Formula	Symmetry	Case	Theory	Result
Ta2RuNi	P4/mmm	-	PBEsol+DMFT	largest screened d-shell local moment in the paramagnetic phase 0.068 μB; instantaneous d-shell moment (maximum over sites) 1.493 μB; quasiparticle mass renormalization 1.117
CuAuF₆	R3̄	+4.5% [0001]/[112̄0] shear strain	PBEsol+DMFT	largest screened d-shell local moment in the paramagnetic phase 0.360 μB; instantaneous d-shell moment (maximum over sites) 0.983 μB
NiZrGeSi	Pmn2₁	-	PBEsol+DMFT	largest screened d-shell local moment in the paramagnetic phase 0.024 μB; instantaneous d-shell moment (maximum over sites) 0.969 μB; quasiparticle mass renormalization 1.057
Co₂TaP₂	P3̄m1	-	PBEsol+DMFT	largest screened d-shell local moment in the paramagnetic phase 0.102 μB; instantaneous d-shell moment (maximum over sites) 1.353 μB; quasiparticle mass renormalization 1.205
FeMoCr₂	Fm3̄m	lattice fixed to that of V₂MoFe	PBEsol+DMFT	largest screened d-shell local moment in the paramagnetic phase 1.592 μB; instantaneous d-shell moment (maximum over sites) 2.273 μB
Cu₅TiSb	P4/mmm	-	PBEsol+DMFT	largest screened d-shell local moment in the paramagnetic phase 0.469 μB; instantaneous d-shell moment (maximum over sites) 1.721 μB; quasiparticle mass renormalization 1.218
rock-salt TiN	Fm-3m	-	PBEsol+DMFT	largest screened d-shell local moment in the paramagnetic phase 0.086 μB; instantaneous d-shell moment (maximum over sites) 1.426 μB; quasiparticle mass renormalization 1.183
B19 VPt	Pmma	-1.6% uniaxial strain along [010]	PBEsol+DMFT	largest screened d-shell local moment in the paramagnetic phase 0.473 μB; instantaneous d-shell moment (maximum over sites) 1.959 μB; quasiparticle mass renormalization 1.470
NiLaSb₂	P4/nmm	+1% biaxial strain in (110), no Poisson relaxation	PBEsol+DMFT	largest screened d-shell local moment in the paramagnetic phase 0.080 μB; instantaneous d-shell moment (maximum over sites) 0.958 μB; quasiparticle mass renormalization 1.206
VSiW	I4mm	-	PBEsol+DMFT	largest screened d-shell local moment in the paramagnetic phase 0.224 μB; instantaneous d-shell moment (maximum over sites) 1.815 μB; quasiparticle mass renormalization 1.164
L12 Pt₃Ti	Pm3̄m	-	PBEsol+DMFT	largest screened d-shell local moment in the paramagnetic phase 0.087 μB; instantaneous d-shell moment (maximum over sites) 1.553 μB; quasiparticle mass renormalization 1.077
HRhSe₂	Pmn2₁	-	PBEsol+DMFT	largest screened d-shell local moment in the paramagnetic phase 0.000 μB; instantaneous d-shell moment (maximum over sites) 1.172 μB